Q: What does rev-vdW-DF2 give for the reaction Mo((CH3)3CN)2Cl2* → Mo((CH3)3CN)2Cl* + Cl* on Mo(110) precovered with 5.7 CH3 per nm² (1.75 nm² surface supercell) (remark: this method missed its lab check on clean surfaces' barriers; the saddle has no imaginary mode on a rigid slab)?
A: The energy of the transition state relative to the gas-phase reactant is -2.25 eV.

Q: What does optB88-vdW//rev-vdW-DF2 give for the elementary step (CH3)2NNH2* → CH3N(CH2)NH2* + H* over Ru(0001) in the presence of 1.3 adsorbed PhEt molecules per nm² (1.59 nm² cell, PhEt: ethylbenzene) (remark: the same calculation in rev-vdW-DF2 missed its lab check on clean surfaces' barriers; any barrier to entering the layer is left out)?
A: The energy of the transition state relative to the gas-phase reactant is -0.63 eV.